DFT results

| formula | space group | case | theory | remark | result |
|---|---|---|---|---|---|
| substitutional nitrogen impurity (N_O) in low-density (4.75 g cm⁻³) amorphous InGaZnO4 | - | parent site O, CN = 3: Ga (1.81 Å), In (2.05 Å), In (2.21 Å) | r2SCAN | a learned potential made the glass; not checked against measurements, and a related check on crystals missed; one site in one model; may include the glass's own relaxation | transition level above valence band (+1/-1) 0.56 eV |
| HfZrO4 | No. 7 | defect pair of an O vacancy defect and a H interstitial, ordered phase of the alloy, minimum-energy defect configuration at each q | DD-r²SCAN | its two charges lie on unlike sites or axes; not checked against measurements | transition level above valence band (-1/-2) 5.57 eV; pressure coefficient of the transition level's height above the valence band (-1/-2) 10 meV/GPa; pressure coefficient of the transition level's depth below the conduction band (-1/-2) 3 meV/GPa |
| Cl adatom on free-standing monolayer 2H-MoS2 | - | - | r²SCAN+rVV10 | such values missed their lab check | transition level above valence band (+1/0) 0.28 eV; transition level below conduction band (+1/0) 1.49 eV; transition level relative to the vacuum level (+1/0) -5.88 eV; transition level above valence band (0/-1) 1.18 eV; transition level below conduction band (0/-1) 0.59 eV; transition level relative to the vacuum level (0/-1) -4.98 eV |
| Ru on Hf's site in free-standing monolayer 1T-HfS2 | - | - | r²SCAN+rVV10 | such values missed their lab check | transition level above valence band (+1/0) -0.01 eV; transition level below conduction band (+1/0) 1.63 eV; transition level relative to the vacuum level (+1/0) -6.71 eV; transition level above valence band (0/-1) 0.70 eV; transition level below conduction band (0/-1) 0.93 eV; transition level relative to the vacuum level (0/-1) -6.01 eV |